With LAK on r²SCAN geometries, we obtain for an H atom (neighbours In at 1.94 Å (which has 4 O), In at 1.97 Å (5 O), In at 2.18 Å (4 O); nearest O at 2.46 and 2.47 Å) at an O vacancy holding one H (charge -1; as H on metal; the missing O was bonded to 3 In and 1 Zn; nearest metals In at 1.7 Å, Zn at 2.0 Å, In at 2.5 Å, In at 2.7 Å and In at 2.8 Å) in a-InGaZnO4 at a low density of 5.53 g/cm³ (remark: such values missed their lab check, which had only other elements; a learned potential made the glass; it may ionize in a larger cell; metals trap two of the electrons, and in HSE06 such forms are almost never as stable as charge +1; the sign means little, as η is near 1) a ²H quadrupole coupling constant C_Q of 0.024 MHz and a quadrupolar asymmetry parameter η_Q of 0.92.